Computed values

Calculations on the initial uptake of RuO4 after the inhibitor acetylacetone (enol) (100 Pa; a full layer wherever it stays) on bare (100) face of TiN vs. amorphous SiO2 with 4.1 OH per nm² (precursor pressure at the surface 10 Pa) with transition-state theory on r2SCAN+rVV10 (no better than guessing on published processes) (remark: this method missed its lab check on sticking probabilities; first steps on ideal surfaces, not a film's selectivity; one patch of a glass that a learned potential made; the limits are for a further step that takes 1 s or no time; the slab has a lower form; this approach missed its lab check on selectivity; uptake on TiN(100) is rough) yield a lower-bound log₁₀ uptake-rate ratio, TiN(100)/SiO2, at 150 °C of 11.3, a lower-bound log₁₀ uptake-rate ratio, TiN(100)/SiO2, at 250 °C of 10.0, a lower-bound log₁₀ uptake-rate ratio, TiN(100)/SiO2, at 350 °C of 9.0, an upper limit of the common logarithm of the ratio of the uptake rate on the (100) surface of TiN to that on SiO2 at 150 °C of 23.4, an upper limit of the common logarithm of the ratio of the uptake rate on the (100) surface of TiN to that on SiO2 at 250 °C of 22.0 and an upper limit of the common logarithm of the ratio of the uptake rate on the (100) surface of TiN to that on SiO2 at 350 °C of 21.1.